Simulation summary

1. α-cristobalite SiO2(101) with 4.9 Si-CH3 per nm², C atom (in C5H8O2; bonded to O and 2 C, and to C of the surface) of reacted acetylacetone (enol) (turned into C6H11O2 (with CH3 from the slab, on Si)), coverage 0.61 per nm²: PBEsol ΔSCF on r²SCAN+rVV10 geometries (remark: its lab check passed, but had no case like this; other products may be lower) C 1s core ionization energy (relative to the vacuum level of the surface with no adsorbate, calibrated using one experimental peak) 291.66 eV